DFT results

Al$_{9}$Co$_{3}$Sc$_{2}$ (C2/c), (110) slab, non-spin-polarized by r2SCAN -> specific surface energy 1.91 J/m²
NiY$_{2}$Sb$_{2}$ (I-42d), (101) slab, non-spin-polarized by r²SCAN+rVV10 -> specific surface energy 1.21 J/m²
MgBeSi2N4 (Pc), (100) surface by r²SCAN+rVV10 -> specific surface energy 2.46 J/m²
CuGaAlO$_{6}$P (Cc), (041) slab by r2SCAN -> specific surface energy 0.72 J/m²
PrRhGe2 (Cmcm), (131) surface by r2SCAN -> specific surface energy 1.10 J/m²
Sn$_{3}$NiY (I4/mmm), (110) slab, non-spin-polarized by r2SCAN -> specific surface energy 0.87 J/m²
Sn$_{6}$NbZr$_{3}$Y$_{6}$ (P312), (10-10) slab by r2SCAN -> specific surface energy 1.29 J/m²
TiTh$_{2}$N$_{3}$ (Immm), (010) slab by r2SCAN -> specific surface energy 1.68 J/m²
Ta$_{3}$IrIn$_{3}$Bi$_{8}$SbO$_{28}$ (P1), (011) slab by r2SCAN (remark: may be polar) -> specific surface energy 0.90 J/m²
WFeIr2 (Cmcm), (001) surface by r2SCAN -> specific surface energy 2.64 J/m²
Mg26Cd9SnTe36 (P-4m2), (211) surface by r2SCAN (remark: may be polar) -> specific surface energy 0.55 J/m²
Rh$_{4}$Zr$_{11}$B$_{25}$ (P-3m1), (0001) slab by r2SCAN -> specific surface energy 1.93 J/m²